Computed values

| crystal | symmetry | case | functional | remark | result |
|---|---|---|---|---|---|
| NbHf3C4 | Cmmm | - | MACE-MPA-0 (machine-learned potential) | - | bulk modulus B0 295 GPa |
| Ta2Ti3Ir | R-3m | - | PBEsol | - | V/N 16.2 A^3/atom |
| Zn3Be2Se5 | R3m | - | DD-r2SCANH+SOC | - | calculated bandgap 3.41 eV |
| WNbSiC3 | P3m1 | under biaxial strain of -0.8% in the (10-10) plane | PET-OMat-S (machine-learned potential) | - | E_strain 1.654 meV per atom; mean in-plane stress σ∥ (positive = tensile) -2.735 GPa |
| α-VIr | Cmmm | - | SG4 | - | density of states within about 0.2 eV of the Fermi energy 0.678 states/eV per atom; average Fermi velocity 2.733 10⁵ m/s |
| VWS2Te2 | P3m1 | on the lattice of NbWS2Te2 | r2SCAN | - | total magnetic moment per atom 0.17 Bohr magnetons per atom |
| NbTa2CN2 | Pm | - | HISS | - | density of states within about 0.4 eV of the Fermi energy 0.169 states/eV per atom |
| In2NaKI4 | P2/m | - | SCAN | doubtful: it includes the strain energy of another functional's geometry | ΔEf -1.14 eV/atom |